At the PBEsol+SOC level, Cu2SiGeO6 (space group Pmm2) (remark: doubtful: it includes the strain energy of another functional's geometry) shows a mixing enthalpy with respect to Pmma CuSiO3 and Pmma CuGeO3 of 18.66 meV atom⁻¹.